First-principles data

compound & system & method & remark & result \\
\hline
amorphous SiO2 surface bearing 4.1 OH groups per nm² & reaction O-H* + MoCl5 → O-MoCl4* + HCl at a full inhibitor layer of trimethoxy(propyl)silane (bound by Si(nPr)(OMe)3 + H* → SiC5H13O2* + CH4O; 2.8 per nm²), 1.45 nm² cell & r²SCAN+rVV10 & one patch of a glass that a learned potential made; the slab has a lower form & reacting H···Cl separation at the transition state 1.42 angstrom; reacting Mo···O separation at the transition state 2.09 angstrom; reacting O···H separation at the transition state 1.46 angstrom; reacting Mo···Cl separation at the transition state 2.56 angstrom \\
amorphous HfO2 surface bearing 6.7 OH groups per nm² & reaction O-H* + HfCpCl3 → O-Hf(C5H5)Cl2* + HCl (HfCpCl3 = trichloro(cyclopentadienyl)hafnium) at a full inhibitor layer of (dimethylamino)trimethylsilane (bound by SiMe3(NMe2) + H* → SiC3H9* + C2H7N; 2.5 per nm²), less one molecule per cell,, 1.19 nm² cell & r²SCAN+rVV10 & one patch of a glass that a learned potential made & reacting H···Cl separation at the transition state 1.41 angstrom; reacting Hf···O separation at the transition state 2.01 angstrom; reacting O···H separation at the transition state 1.42 angstrom; reacting Hf···Cl separation at the transition state 3.12 angstrom \\
amorphous Si3N4 with 4.3 NH2 and 4.3 NH per nm² & reaction [C2H4S2]H* + MoCl5 → [C2H4S2]MoCl4* + HCl at a full inhibitor layer of 1,2-ethanedithiol (bound by ethanedithiol + NH2* → C2H5S2* + NH3; 3.4 per nm²), 1.16 nm² cell & r²SCAN+rVV10 & one patch of a glass that a learned potential made; the reference layer relaxed to a lower form; the slab has a lower form & reacting H···Cl separation at the transition state 1.51 angstrom; reacting Mo···S separation at the transition state 2.50 angstrom; reacting S···H separation at the transition state 1.66 angstrom; reacting Mo···Cl separation at the transition state 2.68 angstrom \\
amorphous Al2O3 with 7.2 OH per nm² & reaction O-H* + MoOCl4 → O-MoOCl3* + HCl at a full inhibitor layer of acetic acid (bound by AcOH + OH* → C2H3O2* + H2O; 5.4 per nm²), 1.11 nm² cell & r²SCAN+rVV10 & one patch of a glass that a learned potential made; the reference layer relaxed to a lower form; the slab has a lower form & reacting H···Cl separation at the transition state 1.54 angstrom; reacting Mo···O separation at the transition state 1.94 angstrom; reacting O···H separation at the transition state 1.27 angstrom; reacting Mo···Cl separation at the transition state 2.80 angstrom \\